Computed values

Compound & Symmetry & Functional & Mass density [g/cc] & Mean nearest-neighbour distance [Å] & a-axis length [Å] & c [Å] & Average Si-site bond length (4 nearest neighbors) [Å] & experiment \\
\hline
α-Si3N4 & P31c & r2SCAN & 3.187 & 1.727 & 7.751 & 5.619 & 1.735 & density = 3.2 g/cm³ (α, 300 K), a = 7.748, c = 5.618 Å (α, 298 K) \\